[HSE06] o-HfO2 (Pca21, No. 29), Si_Hf-Si_Hf, charge -1, spin 1/2, about C1 symmetry, nucleus: Si with 3 O at 1.65 to 1.69 Å, part of the defect and with the most spin (remark: this charge is never the stable one; the electron may be partly the host's own): net spin on the atom (in its Voronoi cell) = 0.614 electrons, net s spin on the atom (in its PAW sphere) = 0.162 electrons, net p spin on the atom (in its PAW sphere) = 0.173 electrons, net d spin on the atom (in its PAW sphere) = 0.011 electrons
[r2SCAN+rVV10] a free-standing (100) film of 8 cation layers cut from rock salt (Fm-3m) GaN, 2×2 cell, with 3 H2O taken up on each face per 36 Å² cell (remark: the same calculation in HSE06 missed its lab check; it may have no barrier to the lower form; sensitive to the arrangement of H; only metastable; the k-mesh can miss a band edge): ionisation energy (from the bulk band edge, mean of both faces) = 4.80 eV
[r2SCAN+rVV10] low-cristobalite SiO2(101) carrying 4.9 single silanol (≡Si–OH) sites per nm², etch step (*NH)(*O)2SiF + HCl(g) → (*NH)(*O)SiClF + *OH (HCl breaking the Si-O back bond; NH in place of one of the site's O neighbours), cell area 1.63 nm²: change in the cell's outward dipole (with the products adsorbed, from the surface before the step) = -0.20 e Å
[ωB97M-V/SMD//B3LYP-D4] the aqueous cleavage of the Hf-O bond of Hf(OH)3-OTi(OH)3 (a cluster model of doped or mixed HfO2) by HCl, 3 further explicit waters, etchant at 1 mol/L, its parts already together, an alternative to the lowest path found, a path on which the metal first binds the new group (remark: this method missed its lab check; the metal has fewer neighbors than in many solids, so may react far more easily than its film; the metal may hold too few waters; ωB97M-V's barriers on metals are below measured ones; forms with a further bridge, which can be much lower, were left out): Gibbs energy barrier at 25 °C (largest rise from the reactants or any minimum reached first) = 65.4 kJ/mol
[ωB97M-V/SMD//B3LYP-D4 with no outer waters] Hf(C3H4O3)(OH)4²⁻ (aq), distorted octahedral, singlet, ligand bound by 1 alcohol O and 1 carboxyl O; ligand, in any protonation state: L-lactate: Wiberg bond order from Hf to the ligand's alcohol O = 0.66, Wiberg bond order from Hf to the ligand's carboxyl O = 0.37, lowest Wiberg bond order from Hf to hydroxide = 0.65, highest Wiberg bond order from Hf to hydroxide = 0.70
[optB88-vdW//rev-vdW-DF2] surface reaction HCOOH(ads) → HCO(ads) + OH(ads) on CO-covered Mo(110) (7.1 CO per nm²), supercell area of 1.12 nm² (remark: not checked against measurements; the layer rearranges into a higher form than its reference, and a lower one may exist): reaction energy (each species adsorbed separately) = -1.28 eV
[r²SCAN] Ni3Si (Pm-3m), dissolved Bi, rich limits set by the pure elements or spontaneous vacancies, ignoring other compounds (remark: this method missed its lab check; this route is in doubt): equilibrium activation energy of diffusion by Ni vacancies, from its most stable site (Ni-rich) = 4.79 eV, equilibrium activation energy of diffusion by Ni vacancies, from its most stable site (Si-rich) = 1.89 eV
[r2SCAN+rVV10] amorphous InGaZnO4 with 6.9 OH per nm², band of the wag of CH2 bonded to C and Zn (mixed with the rock of CH3 bonded to C; one mode per cell) at the reacting site before the step O-H* + O-ZnEt* → (O)2Zn* + C2H6 (earlier: ZnEt2 binds at O-H and loses Et as C2H6), 1.2 nm² cell (remark: not checked against measurements; one small patch, and a learned potential made the glass): infrared intensity (per cell, field normal to the surface) = 12 km/mol
[RPBE//r2SCAN+rVV10] Si(110) with a single hydrogen atom chemisorbed on each first-layer silicon atom, etch step (*Si)(*SiH)2Si• + XeF2(g) → (*Si)(*SiH)2SiF + XeF(g) (the dangling bond taking F from XeF2), cell area 1.25 nm² (remark: not checked against measurements; other bonds change too): reaction energy (from the separated reactants to the separated products) = -2.95 eV, reaction energy (from the separated reactants to the adsorbed products, before desorption) = -5.42 eV, desorption energy of the gaseous product = 2.47 eV
[rev-vdW-DF2] elementary step NH3(ads) + I(ads) → NH2(ads) + HI(ads) on the Al-terminated (100) surface of NiAl (remark: not checked against measurements): reaction energy (each species adsorbed separately) = 1.44 eV
[HSE06] B-Nb2O5 (C2/c, No. 15), B_Nb defect: distance from the B atom to its nearest neighbour, O (charge +3) = 1.36 Å, displacement of the B atom from the lattice site (charge +3) = 1.54 Å, distance from the B atom to its nearest neighbour, O (charge +2) = 1.36 Å, displacement of the B atom from the lattice site (charge +2) = 1.57 Å, distance from the B atom to its nearest neighbour, O (charge -2) = 1.34 Å, displacement of the B atom from the lattice site (charge -2) = 1.16 Å
[r²SCAN] 2H-WS2, N_S-Ta_W, 2H polytype, at the measured lattice, charge 0, Cs symmetry, local vibrational mode: the 2nd highest of 4, mainly a stretch of Ta-N: harmonic wavenumber = 611 cm-1, harmonic wavenumber (¹⁵N in place of ¹⁴N at the defect's N) = 592 cm-1